First-principles data

crystal	case	theory	ionization potential [eV]
WS2	2D form	PBE	5.70